Task: estimate the CCSD(T)//ωB97X-D3(BJ) result for the gas-phase dissociative ionization e⁻ + MgH(NEtMe) → Mg(NEtMe) + H⁺ + 2 e⁻ (remark: not checked against measurements).
Answer: thermochemical threshold E<sub>th</sub>(0 K) 16.60 eV

Task: estimate the r²SCAN+rVV10 result for a free-standing (110) film of 6 cation layers cut from tetragonal (P42/nmc) ZrO2 (indexed on a 3.6 × 3.6 × 5.2 Å cell, with 1 × (O added as a peroxide) on each face per 26 Å² cell) (remark: not checked against measurements; it may have no barrier to the lower form; only metastable).
Answer: cation layer 1–2 spacing (surface layer = 1, avg. of both sides) 2.568 Å, cation layer 2–3 spacing (surface layer = 1, avg. of both sides) 2.564 Å and cation layer 3–4 spacing (surface layer = 1, avg. of both sides) 2.553 Å

Q: What does transition-state theory on r²SCAN+rVV10 give for the reaction F* + aniline → NHPh* + HF on (111)-oriented TiN terminated by a full monolayer of fluorine instead of the next plane of nitrogen (0.93 nm² cell, gas at 10 Pa) (remark: this method missed its lab check on sticking probabilities)?
A: The log10 of net reaction events per site per second at 150 °C, disregarding competing reactions is -22.5, the log10 of net reaction events per site per second at 250 °C, disregarding competing reactions is -18.4, the log10 of net reaction events per site per second at 350 °C, disregarding competing reactions is -15.6 and the log10 of net reaction events per site per second at 450 °C, disregarding competing reactions is -13.6.

Task: estimate the optB88-vdW//rev-vdW-DF2 result for the reaction Si2H6* → 2 SiH3* on Si-terminated MnP-type RhSi(011) (axes b < a < c) (remark: the same calculation in rev-vdW-DF2 missed its lab check; the barrier may be far too high, as the path may not begin at the reactant's lowest pose; only an estimate, as no saddle converged).
Answer: activation barrier relative to the adsorbed reactant 0.73 eV and energy of the activated complex relative to the reactant in the gas phase -0.02 eV

Task: estimate the rev-vdW-DF2 result for H-adatom-decorated Nb_Mo in isolated 1L 2H-MoSe<sub>2</sub> (remark: the same atoms are lower as another defect; a lower bound, as the guest's own compounds aren't counted; not checked against measurements).
Answer: formation energy in the neutral charge state (Mo-rich, bcc Nb and H<sub>2</sub> gas as the Nb and H reservoirs) 0.10 eV and formation energy in the neutral charge state (Se-rich, bcc Nb and H<sub>2</sub> gas as the Nb and H reservoirs) -1.74 eV

Task: estimate the binary-encounter-Bethe (BEB) theory on Hartree-Fock orbitals with an ωB97M-V threshold result for gaseous TiCl2(OMe)2 (name: dichlorodimethoxotitanium) (remark: not checked against measurements; Hartree-Fock's electronic state may differ from DFT's).
Answer: total ionization cross section at an incident electron energy of 12 eV 0.149 Å², total ionization cross section at an incident electron energy of 15 eV 1.58 Å², total ionization cross section at an incident electron energy of 20 eV 5.15 Å², total ionization cross section at an incident electron energy of 30 eV 10.7 Å², total ionization cross section at an incident electron energy of 50 eV 15.6 Å² and total ionization cross section at an incident electron energy of 70 eV 16.9 Å²

Q: What does rev-vdW-DF2 give for the reaction MoCp(CO)2(NO)* → MoCp(CO)(NO)* + CO* on Mo(321) (remark: the barrier may be too low, as DFT didn't follow the whole path; it probably has a faster way to split)?
A: The TS Mo···C distance (bond cleavage) is 2.65 Å, the abs(ν<sub>imag</sub>) at the TS, rigid slab is 61 cm-1, the net charge on the adsorbate at the saddle point (Bader partitioning) is -3.22 e and the zero-point energy contribution to the forward activation barrier is -0.03 eV.

Q: What does r²SCAN-D4//ωB97X-D3(BJ) give for gaseous SiF3O (name: trifluorosiloxy radical) (remark: not checked against measurements)?
A: The IE_v is 13.23 eV, the EA_v is 3.53 eV, the EA_adiab is 4.29 eV and the VDE (anion) is 5.00 eV.

Q: What does binary-encounter-Bethe (BEB) theory on Hartree-Fock orbitals with an ωB97M-V threshold give for gaseous YCl3 (name: yttrium trichloride) (remark: not checked against measurements; Hartree-Fock's electronic state may differ from DFT's)?
A: The total ionization cross section at an incident electron energy of 12 eV is 0.0465 Å², the total ionization cross section at an incident electron energy of 15 eV is 1.73 Å², the total ionization cross section at an incident electron energy of 20 eV is 5.22 Å², the total ionization cross section at an incident electron energy of 30 eV is 9.32 Å², the total ionization cross section at an incident electron energy of 50 eV is 12.5 Å² and the total ionization cross section at an incident electron energy of 70 eV is 13.1 Å².

Task: estimate the rev-vdW-DF2 result for the band of the bend of SiH bonded to two Si (mixed with the bend of H bonded to two Si; the lower in wavenumber of 2 such; one mode per cell) at the reacting site after the step H* + H* → H2(g) (with both atoms from the first of two neighbouring top atoms that aren't dimerised (SiH-H and SiH-H); each site atom also has an outer H) on H/Si(001)-(2×1) (2.4 nm² cell) (remark: the product may have lower forms).
Answer: band position (harmonic approximation) 450 cm-1

Task: estimate the RPBE on r²SCAN geometries result for Zr-site W in amorphous Zr<sub>41</sub>Si<sub>11</sub>N<sub>48</sub> (mean over sites) (remark: not checked against measurements; a learned potential made the glass; some hops don't start from their lowest state; sites were chosen for an easy hop of the host's atom).
Answer: energy barrier for hopping into an adjacent Zr vacancy 1.86 eV

Task: estimate the r2SCAN meta-GGA result for an O atom (bonded to 3 In at 2.07 to 2.16 Å) in indium zinc oxide (amorphous, 5 In per 1 Zn) (defect-free, quenched sample 2) (remark: such values missed their lab check; a learned potential made the glass).
Answer: electric quadrupole coupling constant C_Q of the O-17 nucleus 6.07 MHz and EFG asymmetry parameter η 0.32